Simulation summary

Compound	Symmetry	Case	Functional	Result
hafnium chromium nitride (Hf$_4$CrN$_4$)	I4/m, No. 87	keeping the Hf$_4$TiN$_4$ lattice	DFT (PBEsol)	net spin moment 0.02 Bohr magnetons per atom
C$_6$H$_8$In$_2$O$_4$	P$\bar{1}$, No. 2	-	HSE06+D3(BJ)	electron effective mass m* 0.72 mₑ
changchengite (IrBiS)	-	-2.4% strain applied along the [001] axis	r2SCAN+D3(BJ)+SOC	strain energy 9.046 meV atom⁻¹; tension-positive uniaxial stress -6.271 GPa
yttrium aluminum oxide (Y$_6$Al$_3$O$_2$)	I4/mmm, No. 139	-	DFT (PBEsol)	lowest optical-branch frequency at the BZ center (negative for an imaginary mode) 53.97 cm^-1
Al$_2$Ga$_2$BP$_5$	R3m, No. 160	R3m-type order, 14% pairs of dissimilar atoms	hybrid DFT (HSE06)	volume per atom 18.6 Å3/atom
C$_{12}$H$_4$F$_4$Cl$_2$Se$_2$	P$\bar{1}$, No. 2	-	DD-RSH-CAM	calculated band-gap energy 4.05 eV
In$_2$SeS	P$\bar{6}$m2, No. 187	-	r2SCAN+D3(BJ)	enthalpy of formation -0.70 eV atom⁻¹
indium scandium zinc oxide (InScZnO$_4$)	R3m, No. 160	-	DFT (PBEsol)	calculated smallest valence-to-conduction band gap at the same k-point 1.795 eV